First-principles data

GaBiS2 (P-1) by PBEsol → lattice constant a 3.521 Å, lattice constant b 6.165 Å, lattice constant c 8.445 Å, density 6.410 g/cm³, mean distance to the nearest neighbour 2.503 Å, mean distance from Ga to its 6 nearest neighbours 2.441 Å
SnAg2Se3 (Cm), In-for-Sn substitution (In_Sn), site fraction 1/6 by r2SCAN → lattice constant a 7.421 Å, lattice constant b 12.77 Å, lattice constant c 7.040 Å, mean distance from the doped site to its 4 nearest neighbours 2.609 Å, change in volume per atom -0.482 %